Calculated properties

Fe3B7O14 in Cc, No. 9 was studied in r2SCAN+U, where its rms displacement along one axis at 298 K (Fe) equals 0.069 Å, its rms displacement along one axis at 298 K (B) equals 0.061 Å and its rms displacement along one axis at 298 K (O) equals 0.066 Å.
Within r2SCAN meta-GGA, PtSnSi in R-3m, No. 166 is found to have a plasma energy of 7.1 eV, a root mean square Fermi speed of 1.05 ×10⁶ m/s, a states of both spins at Fermi level of 0.35 per eV per atom, an electron phonon coupling lambda of 0.70, a transport electron phonon coupling of 0.72 and a phonon energy below which half of the transport coupling lies of 8.1 meV.
Mg14CdZnO16 in P4/mmm, No. 123 (evaluated at temperature T = 300 K) was studied in r2SCAN meta-GGA, where its lattice thermal conductivity equals 16 W/(m K), its isotopically pure lattice thermal conductivity equals 16 W/(m K), its lattice thermal conductivity in 100 nm grains equals 7.5 W/(m K), its lattice thermal diffusivity equals 4.8 mm²/s, its isochoric heat capacity equals 3.28 MJ/(m³ K) and its heat capacity weighted anharmonic linewidth percent of frequency equals 1.3.
Within HSE06 + spin-orbit coupling, Ba5ZrN4F2 in Amm2, No. 38 is found to have a undoped conductivity over relaxation time (a, 900 K) of 7e-05 ×10¹⁸ per Ω m s, a undoped conductivity over relaxation time (b, 900 K) of 0.00012 ×10¹⁸ per Ω m s and a undoped conductivity over relaxation time (c, 900 K) of 6.5e-05 ×10¹⁸ per Ω m s.
rhombohedral antimony tritelluride was studied in r2SCAN+rVV10, where its mean phonon frequency equals 89 cm-1, its Debye temperature of the mean phonon frequency equals 170 K, its widest phonon gap equals 0 cm-1, its zero point energy equals 16.5 meV/atom and its isochoric specific heat at 298 K equals 0.196 J/(g K). Measurements on it find a Debye temperature of 162 K.
Within r2SCAN meta-GGA, strontium zinc oxysulfide (SrZnOS) in P6_3mc, No. 186 is found to have an energy above hull of 0.0 meV/atom, a cohesive energy of 4.32 eV/atom and a density of 4.35 g/cm³.
LiBeSb in P6_3mc, No. 186 (evaluated at temperature T = 300 K) was studied in r2SCAN meta-GGA, where its lattice thermal conductivity (a) equals 8.8 W/(m K), its lattice thermal conductivity (b) equals 8.8 W/(m K) and its lattice thermal conductivity (c) equals 10 W/(m K).
Within r2SCAN+rVV10, RbCaAs in P4/nmm, No. 129 is found to have a highest phonon frequency of 260 cm-1, a highest longitudinal phonon frequency at gamma of 234 cm-1, a mean phonon frequency of 121 cm-1, a Debye temperature of the mean phonon frequency of 231 K, a widest phonon gap of 0 cm-1 and a zero point energy of 22.4 meV/atom.
SrNi3Ge2 in P6_3/mmc, No. 194 was studied in r2SCAN meta-GGA, where its plasma energy equals 4.9 eV, its root mean square Fermi speed equals 0.59 ×10⁶ m/s, its coupling weighted logarithmic mean phonon energy equals 13 meV, its coupling weighted root mean square phonon energy equals 17 meV, its lambda times mean square phonon energy equals 71 meV² and its phonon energy below which half of lambda lies equals 13 meV.
Within r2SCAN+rVV10, CH5B9Br5Cs in P4/nmm, No. 129 is found to have a mean phonon frequency (Cs) of 45 cm-1, a mean phonon frequency (B) of 707 cm-1, a mean phonon frequency (C) of 803 cm-1, a mean phonon frequency (H) of 1429 cm-1 and a mean phonon frequency (Br) of 109 cm-1.
Ir2TiAl in I4/mmm, No. 139 was studied in r2SCAN meta-GGA, where its highest mode slope equals 2.3 cm-1/GPa, its highest mode Gruneisen parameter equals 1.69, its least Gruneisen parameter of modes from 50 cm-1 equals 1.69 and its bulk modulus equals 251 GPa.
Within HSE06 + spin-orbit coupling, black zinc diphosphide is found to have a undoped conductivity over relaxation time (best conducting, 900 K) of 0.0033 ×10¹⁸ per Ω m s, a undoped conductivity over relaxation time (second, 900 K) of 0.00034 ×10¹⁸ per Ω m s and a undoped conductivity over relaxation time (third, 900 K) of 0.00017 ×10¹⁸ per Ω m s.